Simulation summary

O4Se2Ti3 (C2, #5), neutral oxygen vacancy (site 2 of 3), 27-atom cell, from the pure elements
functional: SevenNet-0 (machine-learned potential)
defect formation enthalpy ΔHf: 6.24 eV

In2GaAlN4 (Pm), neutral Ga interstitial, 32-atom cell, from the pure elements
functional: SevenNet-l3i5 (machine-learned potential)
defect formation enthalpy ΔHf: 3.96 eV